Crystal  System  Theory  Remark  Result
amorphous Si3N4 with 4.3 NH2 and 4.3 NH per nm²  band of the rock of CH3 bonded to N (the 4th highest in wavenumber of 4 such; 5 modes per cell) at the reacting site after the step N-H* + Hf(NMe2)4 → N-Hf(NMe2)3* + HNMe2, 1.2 nm² cell  r²SCAN+rVV10  not checked against measurements; one small patch, and a learned potential made the glass; the product may have lower forms  IR intensity per cell with the field normal to the surface 8.1 km/mol
Si(100)-(2×1), with one H on each dimer atom  band of the antisymmetric Si-C stretch of CH3 bonded to Si (mixed with the rock of CH3 bonded to Si; 2 modes per cell) at the reacting site after the step Si-H* + SiMe3(NMe2) → Si-SiMe3* + HNMe2, 1.2 nm² cell  r²SCAN+rVV10  not checked against measurements; the product may have lower forms  IR intensity per cell with the field normal to the surface 0.5 km/mol
α-cristobalite SiO2(101) slab bearing 4.9 single silanols (≡Si-OH) per square nanometer of surface  band of the rock of CH3 bonded to Ga (the higher in wavenumber of 2 such; 2 modes per cell) at the reacting site after the step Hf-O-H* + GaMe3 → Hf-O-GaMe2* + CH4 (earlier: HfCl4 binds at O-H and loses Cl as HCl, then H2O replaces the grafted group's Cl with OH, releasing HCl (three times)), 1.6 nm² per periodic cell  PBEsol  not checked against measurements; the product may have lower forms  IR intensity per cell with the field normal to the surface 41 km/mol
amorphous InGaZnO4 with 6.9 OH per nm²  band of the antisymmetric Ga-O stretch of O bonded to three Ga and Zn (mixed with the Zn-O stretch of O bonded to three Ga and Zn; one mode per cell) at the reacting site before the step O-GaMe2* + H2O → O-GaMe(OH)* + CH4 (earlier: GaMe3 binds at O-H and loses Me as CH4), 1.2 nm² cell  r²SCAN+rVV10  not checked against measurements; one small patch, and a learned potential made the glass; less sure, as it couples to atoms that were held  IR intensity per cell with the field normal to the surface 0.1 km/mol
bare Mo(110)  band of the symmetric Mo-N stretch of N bonded to two C and two Mo (mixed with the motion of the slab's own bonds; one mode per cell) at the reacting site before the step NMe2* → NMe* + CH3* (earlier: NMe2 is adsorbed alone), 1.1 nm² cell  rev-vdW-DF2  not checked against measurements  IR intensity per cell with the field normal to the surface 1.8 km/mol
p(2×2) asymmetric-dimer phase of bare Ge(100)  band of the symmetric C-H stretch of CH3 bonded to N (the higher in wavenumber of 2 such; 2 modes per cell) at the reacting site after the step Hf(NEtMe)4 → Hf(NEtMe)3* + NEtMe*, 1.3 nm² per periodic cell  PBEsol  not checked against measurements; another conformer than in r2SCAN+rVV10; the product may have lower forms; rough, from few k-points  IR intensity per cell summed over both in-plane directions 110 km/mol
Ru(0001) with 0.25 ML of O in hcp hollows, (2×2)  band of the symmetric Ru-F stretch of F bonded to two Ru (one mode per cell) at the reacting site after the step WF6 → WF5* + F*, 1.0 nm² per periodic cell  r²SCAN+rVV10  not checked against measurements; the product may have lower forms  IR intensity per cell with the field normal to the surface 4.4 km/mol
bare Rh(111)  band of the symmetric Rh-C stretch of CH3 bonded to two Rh (one mode per cell) at the reacting site after the step AlMe3 → AlMe2* + Me*, 1.0 nm² cell  r²SCAN+rVV10  not checked against measurements; the product may have lower forms  IR intensity per cell with the field normal to the surface 0.2 km/mol